Compound & System & Theory & Remark & NQCC C_Q for ²H [MHz] & Electric field gradient asymmetry parameter \\
\hline
InGaZnO$_{4}$ in a low-density amorphous state at 4.75 g/cm³ & H atom (neighbours In at 2.03 Å (which has 5 O), In at 2.07 Å (5 O), In at 2.35 Å (4 O); nearest O at 2.64 and 2.70 Å) at an O vacancy holding one H (charge +1; as H on metal; the missing O was bonded to 3 In; nearest metals In at 2.0 Å, In at 2.2 Å, In at 2.3 Å, Ga at 3.2 Å and Zn at 3.6 Å) & HSE06 on r2SCAN geometries & such values missed their lab check, which had only other elements; a learned potential made the glass & 0.029 & 0.45 \\
amorphous In-Ga-Zn oxide (In:Ga:Zn = 2:1:2) & H atom (neighbours Zn at 1.79 Å (which has 4 O), In at 1.83 Å (5 O); nearest O at 2.50 and 2.64 Å) at interstitial H (charge -1; as H on metal; nearest metals Zn at 1.8 Å, In at 1.8 Å, Zn at 3.0 Å, Ga at 3.0 Å and In at 3.0 Å) & LAK on r2SCAN geometries & such values missed their lab check, which had only other elements; a learned potential made the glass; usually not the lowest form at this charge; includes a lasting rearrangement of the glass & 0.074 & 0.07 \\
In-Ga-Zn oxide (amorphous, 1:3:6 metal atomic ratio) & H atom (of a hydroxyl; nearest O at 1.028 and 1.52 Å; its O has Zn at 2.04 Å (which has 5 O), Zn at 2.09 Å (4 O), In at 2.15 Å (6 O)) at interstitial H (charge +1; as a hydroxyl; nearest metals Zn at 2.5 Å, Zn at 2.7 Å, In at 2.7 Å, Zn at 2.7 Å and Ga at 2.8 Å) & HSE06 on r2SCAN geometries & such values missed their lab check, which had only other elements; a learned potential made the glass; includes a lasting rearrangement of the glass & 0.136 & 0.08 \\
amorphous In-Ga-Zn oxide (In:Ga:Zn = 2:1:1) & H atom (of a hydroxyl; nearest O at 1.022 and 1.53 Å; its O has Zn at 2.04 Å (which has 4 O), In at 2.14 Å (6 O), Ga at 2.18 Å (5 O)) at interstitial H (charge +1; as a hydroxyl; nearest metals Zn at 2.4 Å, Ga at 2.5 Å, In at 2.6 Å, In at 2.7 Å and In at 2.7 Å) & r²SCAN & such values missed their lab check, which had only other elements; a learned potential made the glass & 0.142 & 0.06 \\